Simulation summary

ordered Ta0.75Nb0.25S2 (#166) by mBEEF (remark: doubtful: it includes the strain energy of another functional's geometry) → formation energy referenced to the R-3m phases of TaS2 and NbS2 -2.319 meV atom⁻¹